crystal  system  method  remark  log10(kf/s⁻¹) with zero-point energy correction at 125 °C  log10(kf/s⁻¹) with zero-point energy correction at 400 °C  log10 k_−1 (k_−1 in s⁻¹, reverse step, ZPE-corrected) at 125 °C  log10 k_−1 (k_−1 in s⁻¹, reverse step, ZPE-corrected) at 400 °C
regular Si-N bond at the nitrogen-treated SiO2/4H-SiC interface, polar faces  1.2 Å into the 4H-SiC from interface 2, the C face, (000-1), of 4H-SiC against nitrided SiO2, total charge 0, reaction: Si-N + H2 → Si-H + H-N  r2SCAN + transition-state theory with a kT/h prefactor  one path at one site in one model; not checked against measurements  -10.4  -0.6  6.2  9.2
a Ge dangling bond (backed by three O) near the interface of GeO2 on Ge(001)  3.7 Å into the amorphous GeO2 from interface 2, total charge 0, reaction: Ge• + HF → Ge-F + H  HSE06 + transition-state theory with a kT/h prefactor  one path at one site in one model; the path isn't fully converged; not checked against measurements  -8.1  0.7  4.6  8.2
normal Si–O bond near the SiO2/GaN interface on the (1-100) face  1.3 Å into the amorphous SiO2 from interface 1, total charge 0, reaction: Si-O + H2O → Si-OH + H-O  r2SCAN + transition-state theory with a kT/h prefactor  one path at one site in one model; the bonds that change differ from those named; may include a change elsewhere in the stack; not checked against measurements  -13.2  -2.3  -17.8  -5.0
O vacancy near the o-HfO2(100)/a-SiO2 interface  0.7 Å into the orthorhombic HfO2 from interface 1, total charge +2, reaction: H in the O vacancy + H on a nearby anion → the vacancy + H2  r2SCAN + transition-state theory with a kT/h prefactor  one path at one site in one model; not checked against measurements  1.4  6.3  10.6  11.8
•N=Si2 center near the interface of Si3N4 on Si(001)  3.0 Å into the amorphous Si3N4 from interface 1, total charge 0, reaction: N-H → bare N + H on a nearby anion  RPBE + transition-state theory with a kT/h prefactor  one path at one site in one model; not checked against measurements  -8.9  0.2  1.7  6.5
a Si dangling bond (backed by two Ge and one Si) near the interface of HfO2/SiO2 on Si0.75Ge0.25(001) strained to Si  0.6 Å into the Si0.75Ge0.25 from interface 4, the lower (001) face of Si0.75Ge0.25 against SiO2, total charge 0, reaction: Si-H + H2O → Si-OH + H2  HISS + transition-state theory with a kT/h prefactor  one path at one site in one model; not checked against measurements  -8.4  0.6  -11.7  -1.4